Computed values

Q: What does r²SCAN+rVV10 give for the reaction Y-O + H2O → Y-OH + H-O of one molecule with one Y-O bond in amorphous Y2O3 (at one 3.91 Å bond picked for a low transition state, with the attacked Y bonded to 5 O, and the leaving O to 3 Y at angles of 81°, 89° and 136° to the bond, in the product) (remark: a learned potential made the glass; other bonds change too; the molecule falls apart with no barrier; the attacked bond doesn't fully break)?
A: The attacked-Y Bader charge is 2.16 e, the Bader charge of the leaving oxygen is -1.44 e, the QTAIM charge of the molecule's O atom is -1.37 e and the net atomic charge of the transferred H from Bader analysis is 0.64 e.